compound  symmetry  system  functional  remark  result
corundum-type Nb$_2$Mg$_4$O$_9$  -  -  PBEsol  doubtful  hole mass (harmonic mean over directions) 2.772 m_e
Ca2Pd3Ag  R-3m  neutral Ag-on-Pd antisite, 24-atom cell  vdW-DF3-opt2  -  density of states within about 0.4 eV of the Fermi level 0.399 states/eV per atom
Ru$_5$MnLa$_3$Sb$_6$  Cmm2, #35  short dopant–dopant distance  optPBE-vdW  doubtful: it includes the strain energy of another functional's geometry  interaction energy of the pair (negative for attraction) 0.035 eV
CrCs$_4$Te$_4$ (110)  I-42m, #121  d$_{slab}$ = 21.2 Å  r2SCAN  -  ionization energy 3.74 eV
rocksalt lead polonide (001)  -  d$_{slab}$ = 6.6 Å  r2SCAN  -  surface energy 0.14 J/m2
Ti3Co2Al  P4/mmm  -  r2SCAN  -  net magnetic moment 0.28 μB/atom
In$_5$CaO$_8$  F-43m, #216  -  AM05  -  density of states within about 0.4 eV of the Fermi level 0.102 states/eV per atom
Ga$_6$NAs$_4$Sb  Cm, #8  neutral point defect V$_{As}$ (site 2 of 4), simulation box of 36 atoms  vdW-DF3-opt2  -  density of states within about 0.4 eV of the Fermi level 0.139 states/eV per atom
Co2AuSe4  I41/amd  Cl substituting for Se, 1 in 16  optB88-vdW  -  density of states within about 0.4 eV of the Fermi level 0.423 states/eV per atom
Pt7ZnSi2  I4/mmm  -  LDA  doubtful: it includes the strain energy of another functional's geometry  formation energy -0.54 eV/atom
RuNi3Si8  Fmmm  In substituting for Si, 1 in 16  HSEsol  -  density of states within about 0.4 eV of the Fermi level 0.192 states/eV per atom
BeMgSi$_2$AsP$_3$  P1, #1  -  r2SCAN  -  mean distance from P to its 4 nearest neighbours 2.308 Å
Rh$_7$Yb$_4$As$_6$  Im-3m, #229  -  optPBE-vdW  4f moments left out  density of states within about 0.4 eV of the Fermi level 0.409 states/eV per atom; largest spin moment on one atom 0.000 μB
AuCrTe2  R-3m  (11-20) surface, 7.9 Å film  HSE06  doubtful: it includes the strain energy of another functional's geometry  surface energy 0.44 J/m2
Rh$_7$Ru$_5$  P2/m, #10  point defect Au$_{Rh}$ (next to 5 Rh and 7 Ru), 1 out of 14  r2SCAN  -  lattice constant a 5.384 Å; lattice constant b 3.797 Å; lattice constant c 8.521 Å; mean distance from the doped site to its 12 nearest neighbours 2.742 Å; change in volume per atom 1.083 %
Bi$_2$CaO$_6$ (11-20)  P-31m, #162  d$_{slab}$ = 11.1 Å  PBEsol  -  electron affinity 6.40 eV
ordered Hf$_{0.6}$Ti$_{0.4}$C  Immm, #71  neutral point defect V$_{C}$ (site 3 of 3), pure-element reservoirs, 30-atom supercell  HSE06  doubtful: it includes the strain energy of another functional's geometry  formation energy 0.25 eV
AlIn$_3$N$_3$As  P3m1, #156  point defect S$_{As}$, 1 out of 4  r2SCAN  -  density of states within about 0.4 eV of the Fermi level 0.049 states/eV per atom
AlGaBAs$_3$  Imm2, #44  -  HSE06  -  calculated smallest direct gap 1.403 eV
stannite Cu2ZnSiTe4  I-42m  Na substituting for Cu, 1 in 10  PBEsol  -  substitution energy -0.51 eV
PtCoFe$_2$B$_2$  Fmm2, #42  -  HSE06  doubtful: it includes the strain energy of another functional's geometry  formation energy -0.13 eV/atom
CaSrGe (100)  P4/nmm, #129  d$_{slab}$ = 12.2 Å  r2SCAN  -  surface energy 0.69 J/m2
InMgCa  I4/mmm, #139  point defect Cd$_{Mg}$, 1 out of 10  HSE06  -  substitution energy -0.15 eV
K$_2$P$_2$O$_5$F$_2$  C2/c, #15  point defect Na$_{K}$, 1 out of 8  r²SCAN+D4  doubtful: the cell isn't fully relaxed  substitution energy 0.39 eV
MnTi$_2$S$_6$  C2/m, #12  -  r²SCAN+rVV10  -  density 3.330 g/cm³; mean distance to the nearest neighbour 2.378 Å; lattice constant a 12.87 Å; lattice constant b 3.395 Å; lattice constant c 8.225 Å; β of the conventional cell 107.8 °
Ca2Bi3  C2/m  -  r²SCAN+SOC  -  calculated band gap 0.00 eV
V3Mo3Sb2  R32  (10-10) surface, 10.1 Å film  PBEsol  -  work function 4.21 eV
Al$_4$Cu$_2$WNb$_2$  Cm, #8  -  SevenNet-l3i5 (machine-learned potential)  doubtful: the cell and its end members may not have kept one structure  energy of mixing from W3Cu2Al4 and Nb3Cu2Al4 in the C2/m structure 11.45 meV/atom
2H-elemental silver  -  point defect Ni$_{Ag}$, 1 out of 36  PBEsol  doubtful  substitution energy 0.86 eV
BiCuS$_2$ (11-20)  R-3m, #166  d$_{slab}$ = 4.2 Å  HLE16  -  ionization energy 6.51 eV
ZnLa$_2$O$_2$  I4/mmm, #139  -  SOGGA11  -  density of states within about 0.4 eV of the Fermi level 0.587 states/eV per atom
ordered Hf$_{0.5}$Zr$_{0.5}$S$_{1.75}$Te$_{0.25}$  Pm, #6  point defect Se$_{S}$ (site 3 of 7), 1 out of 14  r²SCAN+D3(BJ)  -  lattice constant a 6.400 Å; lattice constant b 3.688 Å; lattice constant c 12.21 Å; mean distance from the doped site to its 3 nearest neighbours 2.671 Å; change in volume per atom 0.826 %